* monoclinic Pb₂S₄SnZn in Pm, #6: hybrid DFT (HSE06) calculated direct band gap 2.463 eV, median of the energy distribution of optical transitions 5.365 eV